According to LAK on r²SCAN+rVV10 geometries, 2H-WS2 (P63/mmc) with P on 6.25% of the S sites (2.3×10²¹ cm⁻³) (bulk layered crystal, periodic array of neutral dopants, at the undoped r2SCAN+rVV10 lattice, no spin-orbit coupling) (remark: not checked against measurements) has an energy of the conduction valley at 0.25 of the way from K to H relative to the band edge (undoped host) of 0.162 eV and a change on doping in the energy of the conduction valley at 0.25 of the way from K to H relative to the band edge of 0.021 eV.
At the LAK on r²SCAN+rVV10 geometries level, MoSe2 (2H polytype, P63/mmc) containing 3.2×10²⁰ V atoms per cm³ on 2% of its Mo lattice sites (bulk layered compound, periodic impurities in the neutral charge state, lattice vectors from r2SCAN+rVV10 before doping, SOC off) (remark: not checked against measurements) shows an energy of the conduction valley at 0.25 of the way from K to H relative to the band edge (undoped host) of 0.172 eV, a change on doping in the energy of the conduction valley at 0.25 of the way from K to H relative to the band edge of -0.010 eV, a depth of the valence valley at K below the valence band edge (undoped host) of 0.315 eV and a change on doping in the depth of the valence valley at K below the valence band edge of -0.037 eV.